Calculated properties

When transfer of OH from adsorbed W(OH) to the W(110) surface, leaving a W adatom is calculated with rev-vdW-DF2, the breaking W-O bond distance at the TS is 2.93 Å, the imaginary frequency of the transition state (magnitude, rigid slab) is 147 cm⁻¹, the q_ads(TS), net Bader charge is -0.65 e and the zero-point energy contribution to the forward activation barrier is 0.00 eV.